{"formula": "Mg5BeNiO8 (magnesium beryllium nickel oxide)", "sg": "No. 71", "xc": "TASK", "electron band mass [m_0]": 1.09}
{"formula": "Rb2KAu3Sb2 (rubidium potassium gold antimonide)", "sg": "No. 166", "case": "on the lattice of Rb2KAg3Sb2", "xc": "GGA-PBEsol", "electron band mass [m_0]": 0.23}
{"formula": "C6Cl6", "sg": "P21/c", "case": "+1% biaxial strain in the (100) plane", "xc": "rVV10", "electron band mass [m_0]": 0.72}
{"formula": "Mo3S6Se2W", "sg": "No. 44", "case": "at 1 GPa", "xc": "GFN1-xTB (tight binding)", "remark": "doubtful: it relaxed to a cell whose proportions differ from the given one's by over 8%", "electron band mass [m_0]": 0.84}
{"formula": "AlAs4Ga5P2", "sg": "No. 25", "case": "+1.8% shear strain between [010] and [001]", "xc": "r²SCAN", "remark": "doubtful", "electron band mass [m_0]": 0.18}
{"formula": "2H-S2Sn", "sg": "No. 164", "case": "+3.6% shear strain between [1-100] and [11-20]", "xc": "TASK", "electron band mass [m_0]": 0.50}
{"formula": "C8H12O4", "sg": "No. 2", "xc": "vdW-DF-cx", "remark": "doubtful", "electron band mass [m_0]": 5.71}
{"formula": "Ge4SSe3", "sg": "No. 6", "case": "+2% uniaxial strain along [010]", "xc": "rev-vdW-DF2", "electron band mass [m_0]": 0.24}
{"formula": "wolframite-type MgMoO4", "xc": "rMGGAC", "electron band mass [m_0]": 1.91}
{"formula": "N2OTaY", "sg": "No. 26", "case": "at 20 GPa", "xc": "r²SCAN", "electron band mass [m_0]": 0.38}
{"formula": "Mg2Cd5Te7 (magnesium cadmium telluride)", "sg": "No. 160", "case": "+1.5% biaxial strain in the (0001) plane", "xc": "GGA-PBEsol", "electron band mass [m_0]": 0.08}
{"formula": "LiIrS2 (lithium iridium sulfide)", "sg": "No. 164", "xc": "LDA", "remark": "doubtful", "electron band mass [m_0]": 0.53}
{"formula": "moissanite-6H (CSi)", "case": "+2.25% shear strain between [1-100] and [11-20]", "measured": "unstrained CSi (6H, P63mc): electron mass 0.69 m_e", "xc": "r²SCAN", "electron band mass [m_0]": 0.49}
{"formula": "La2Ti2O5Se2", "sg": "I4/mmm", "xc": "r²SCAN", "electron band mass [m_0]": 0.91}
{"formula": "LiHfRhGe (lithium hafnium rhodium germanide)", "sg": "No. 216", "xc": "r²SCAN", "electron band mass [m_0]": 0.59}
{"formula": "V2MoO8 (vanadium molybdenum oxide)", "sg": "No. 35", "case": "-1.5% uniaxial strain along [100]", "xc": "PBEsol+U", "electron band mass [m_0]": 1.06}